crystal & space group & functional & harmonic mean of the directional hole effective masses [mₑ] \\
\hline
In3Ga5P2As6 & R3m & r2SCAN+rVV10 & 0.126 \\